When V(O)-Al(Zr) in ordered Hf0.5Zr0.5O2 [Pc] (polar orthorhombic phase, Hf and Zr in alternate (001) planes, charge 0, spin 1/2, on the O site with 2 Hf and 2 Zr at a mean 2.19 Å, about C1 symmetry, nucleus: O with 2 Hf at 2.06 to 2.07 Å and 1 Zr at 2.17 Å, 5.12 Å from the atom with the most spin) is calculated with r2SCAN on HSE06 geometries, the quadrupolar coupling constant χ of oxygen-17 is 1.82 MHz and the Voronoi atomic spin population ρ is 0.013 electrons.

When N(O)-N(O) in o-hafnium(IV) oxide [Pca2_1] (charge -1, spin 1/2, on the O site with 3 Hf at a mean 2.10 Å and the O site with 4 Hf at a mean 2.18 Å, about C1 symmetry, nucleus: O with 4 Hf at 2.12 to 2.26 Å, 2.8 Å from the atom with the most spin) is calculated with r2SCAN on HSE06 geometries (remark: this charge is never the stable one; the electron may be partly the host's own), the quadrupolar coupling constant χ of oxygen-17 is -1.20 MHz and the Voronoi atomic spin population ρ is 0.026 electrons.